{"formula": "the gas-phase dissociative ionization e⁻ + Pt(MeCp) → Pt + MeCp⁺ + 2 e⁻", "xc": "PBE0-D3(BJ)//ωB97X-D3(BJ)", "remark": "not checked against measurements; a ground state's spin is unsure", "thermochemical threshold energy at 0 K [eV]": 10.53}
{"formula": "the gas-phase ion-pair formation e⁻ + C3F6 → CF3CCF2⁺ (rearranged) + F⁻ + e⁻", "case": "parent molecule: hexafluoropropene", "xc": "PBE0-D3(BJ)//ωB97X-D3(BJ)", "remark": "not checked against measurements", "thermochemical threshold energy at 0 K [eV]": 9.41}
{"formula": "electron-impact fragmentation of InCl2Br gas into the cation InCl2⁺ and the atomic anion Br⁻", "xc": "r2SCAN-D4//ωB97X-D3(BJ)", "remark": "not checked against measurements", "thermochemical threshold energy at 0 K [eV]": 8.06}
{"formula": "electron ionization of gaseous Ir(CO)2(NO) with neutral loss of Ir(CO)(NO) to leave CO⁺ and 2 free electrons", "xc": "r2SCAN-D4//ωB97X-D3(BJ)", "remark": "not checked against measurements", "thermochemical threshold energy at 0 K [eV]": 15.66}
{"formula": "gas-phase dissociative ionization e⁻ + HfCl4(SMe2) → HfCl3(SMe2) + Cl⁺ + 2 e⁻", "xc": "r2SCAN-D4//ωB97X-D3(BJ)", "remark": "not checked against measurements", "thermochemical threshold energy at 0 K [eV]": 18.13}
{"formula": "the gas-phase dissociative electron attachment e⁻ + SeH(SMe) → Se(SMe)⁻ + H", "xc": "ωB97M-V//ωB97X-D3(BJ)", "remark": "not checked against measurements", "thermochemical threshold energy at 0 K [eV]": 0.95}
{"formula": "the gas-phase ion-pair formation e⁻ + CoH(CO)4 → CoH(CO)3⁻ + CO⁺ + e⁻", "xc": "B2GP-PLYP-D3(BJ)//ωB97X-D3(BJ)", "remark": "not checked against measurements; the double hybrid and the other functionals disagree; spin-contaminated", "thermochemical threshold energy at 0 K [eV]": 15.58}
{"formula": "the gas-phase dissociative ionization e⁻ + GeH2(PH3) → GeH2 + PH3⁺ + 2 e⁻", "xc": "CCSD(T)//ωB97X-D3(BJ)", "remark": "not checked against measurements", "thermochemical threshold energy at 0 K [eV]": 10.60}